DFT results

At the PET-OMAD-S (machine-learned potential) level, a (001)-oriented surface of CaRuGa2 intermetallic [Pnma] (thickness t = 8.8 Å) shows a surface energy of 1.20 J m-2.
At the r2SCAN level, neutral interstitial O (O_i) in Ta2NbN3 (tantalum niobium nitride) [P63/mmc] (48-atom supercell) shows a DOS near EF (about ±0.4 eV) of 0.263 states/eV per atom.
At the MACE-MPA-0+D3(BJ) (machine-learned potential) level, Hf3Zr2Se10 (hafnium zirconium selenide) [C2/m] shows a Hill-averaged shear modulus GH of 24.68 GPa, a VRH Young's modulus of 58.31 GPa and a Poisson's ratio (Voigt–Reuss–Hill average) of 0.181.
According to HSE06, Ru substituting for Rh in MnRhP [P31m] (1 in 9) (remark: doubtful: it includes the strain energy of another functional's geometry) has an energy of substitution of 0.15 eV.
At the MACE-MPA-0+D3(BJ) (machine-learned potential) level, LaPtSbO6 [P312] shows an E_f of -1.99 eV atom⁻¹.
At the PBEsol level, HgZn2Cd2STe4 [C2] shows an E_mix (ref. HgZn4STe4 and HgCd4STe4, both I-4) of 1.989 meV atom⁻¹.
According to r2SCAN, a (10-10)-oriented surface of AgMnSe2 (silver manganese selenide) [P-3m1] (thickness t = 9.8 Å) has a theoretical band gap of 0.00 eV.
At the HSE06 level, the CoAs2O6 (11-20) surface [P-31m] (thickness t = 9.6 Å) (remark: not the ground state) shows a theoretical band gap of 3.59 eV.
At the r2SCAN+D3(BJ)+SOC level, a freestanding sheet of RhSbS3 [P21/m] (2L) shows an energy of cleavage of 0.36 J m-2.
At the r2SCAN+rVV10 level, FeNi6 [R-3] (remark: doubtful: it includes the strain energy of another functional's geometry) shows an E_f of -0.05 eV atom⁻¹.
According to PBEsol, AgCu9 intermetallic [P4/mmm] (remark: without LO-TO splitting) has a maximum zone-center phonon frequency (no LO-TO splitting) of 254 cm^-1.
According to PBEsol, palladium selenite (PdSeO3) [C2/m] (remark: doubtful: it includes the strain energy of another functional's geometry) has an E_f of -0.62 eV atom⁻¹.